First-principles data

the aqueous cleavage of the Si-O bond of SiF3-OSiH3 (a cluster model of SiO2) by H2SO4, 3 further explicit waters, etchant at 1 mol/L, its parts already together, associative path
functional: r2SCAN-D4/SMD//B3LYP-D4
remark: this method missed its lab check; the change with temperature is unreliable
log10 of the per-bond transition state theory rate in s⁻¹ at 80 °C with 1 M preformed etchant complex: 2.0
log10 of the per-bond transition state theory rate in s⁻¹ at 160 °C with 1 M preformed etchant complex: 2.3

aqueous cleavage of the Si-O bond of Si(OH)-O at a corner of the cage Si4O6, whose other corners bear H (a cluster model of SiO2) by acid hydrolysis with H3O⁺, 3 extra explicit H2O, [etchant] = 1 M, associative pathway
functional: LC-ωPBE-D3(BJ)/SMD//B3LYP-D4
remark: this method missed its lab check; the change with temperature is unreliable; probably too high, as the hydronium must stay beside the bond
log10 of the Eyring rate constant per bond (s⁻¹) at 80 °C and 1 M etchant: 0.6
log10 of the Eyring rate constant per bond (s⁻¹) at 160 °C and 1 M etchant: 1.0

aqueous-phase reaction of H2O with SiH(OH)2-SiH3 (Si cluster model) that breaks the Si-Si bond, in neat water with 3 additional explicit waters, direct route without adduct formation
functional: PBE0-D3(BJ)/SMD//B3LYP-D4
remark: this method missed its lab check; the change with temperature is unreliable
log10 of the per-bond transition state theory rate in s⁻¹ at 80 °C in pure H2O: -2.0
log10 of the per-bond transition state theory rate in s⁻¹ at 160 °C in pure H2O: -0.9

cleavage of the Si–O bond in the Sn silicate model cluster Si(OH)3-OSn(OH)3 by aqueous H3PO4, 3 extra explicit H2O, [etchant] = 1 M, associative pathway
functional: r2SCAN-D4/SMD//B3LYP-D4
remark: this method missed its lab check; the change with temperature is unreliable; the metal has fewer neighbors than in many solids, so may react far more easily than its film; the metal may hold too few waters; forms with a further bridge, which can be much lower, were left out
log10 of the Eyring rate constant per bond (s⁻¹) at 80 °C and 1 M etchant: 4.7
log10 of the Eyring rate constant per bond (s⁻¹) at 160 °C and 1 M etchant: 6.2

Ge–H bond cleavage in Ge(OH)3-H by HF in aqueous solution, 3 extra explicit H2O, [etchant] = 1 M, associative pathway
functional: PBE0-D3(BJ)/SMD//B3LYP-D4
remark: this method missed its lab check; the change with temperature is unreliable; ωB97M-V's barriers for Ge and SiGe are far above those from measured etch rates
log10 of the Eyring rate constant per bond (s⁻¹) at 80 °C and 1 M etchant: -5.7

HF-assisted Ge-Si hydrolysis step in aqueous etching of SiGe (modeled by the GeH2(SiH3)-SiH3 cluster), reactants plus 3 explicit H2O, etchant conc. 1 M, direct non-adduct route
functional: LC-ωPBE-D3(BJ)/SMD//B3LYP-D4
remark: this method missed its lab check; the change with temperature is unreliable; ωB97M-V's barriers for Ge and SiGe are far above those from measured etch rates
log10 of the Eyring rate constant per bond (s⁻¹) at 80 °C and 1 M etchant: -16.7

the aqueous cleavage of the Si-O bond of Si(OH)F2-OSiH3 (a cluster model of SiO2) by HF with H3O⁺, 3 further explicit waters, etchant at 1 mol/L, its parts already together, associative path
functional: DLPNO-CCSD(T)/CBS//B3LYP-D4 plus ωB97M-V/SMD solvation
remark: this method missed its lab check; the change with temperature is unreliable
log10 of the per-bond transition state theory rate in s⁻¹ at 80 °C with 1 M preformed etchant complex: 3.4

F⁻-induced rupture of the Si–Si bond in the model silicon cluster SiH2(SiH3)-SiH3 in water with NH4⁺ present, 3 more waters included explicitly, 1 mol dm⁻³ etchant with its components already associated, proceeds associatively
functional: PBE0-D3(BJ)/SMD//B3LYP-D4
remark: this method missed its lab check; the change with temperature is unreliable
log10 of the per-bond transition state theory rate in s⁻¹ at 80 °C with 1 M preformed etchant complex: -5.7

the aqueous oxidation of the Si-Si bond of Si(OH)3-SiH3 (a cluster model of silicon) by Cl2, 3 further explicit waters, etchant at 1 mol/L, one-step oxidation
functional: ωB97M-V/C-PCM//B3LYP-D4
remark: this method missed its lab check; the change with temperature is unreliable
log10 of the Eyring rate constant per bond (s⁻¹) at 80 °C and 1 M etchant: -1.4

Ta-O cleavage by aqueous HO2⁻ (O-O bond preserved) in a TaO(OH)2-OTaO(OH)2 cluster representing Ta2O5, 3 added explicit waters, c(etchant) = 1 mol/L, via initial addition of the new group to the metal
functional: LC-ωPBE-D3(BJ)/SMD//B3LYP-D4
remark: this method missed its lab check; the change with temperature is unreliable; rough, as its top isn't a saddle; the metal has fewer neighbors than in many solids, so may react far more easily than its film; the metal may hold too few waters; ωB97M-V's barriers on metals are below measured ones; forms with a further bridge, which can be much lower, were left out
log10 of the Eyring rate constant per bond (s⁻¹) at 80 °C and 1 M etchant: 3.7

the aqueous cleavage of the Ge-Ge bond of GeH2(OH)-GeH3 (a cluster model of germanium) by OH⁻, 3 further explicit waters, etchant at 1 mol/L, associative path
functional: ωB97M-V/C-PCM//B3LYP-D4
remark: this method missed its lab check; the change with temperature is unreliable; ωB97M-V's barriers for Ge and SiGe are far above those from measured etch rates
log10 of the Eyring rate constant per bond (s⁻¹) at 80 °C and 1 M etchant: 2.1

H2PO4⁻-assisted Si–O hydrolysis step in the aqueous etching of SiO2 (modeled by the Si(OH)2F-OSi(OH)3 cluster), 3 extra explicit H2O, [etchant] = 1 M, associative pathway
functional: LC-ωPBE-D3(BJ)/SMD//B3LYP-D4
remark: this method missed its lab check; the change with temperature is unreliable
log10 of the Eyring rate constant per bond (s⁻¹) at 80 °C and 1 M etchant: 3.8
log10 of the Eyring rate constant per bond (s⁻¹) at 160 °C and 1 M etchant: 4.0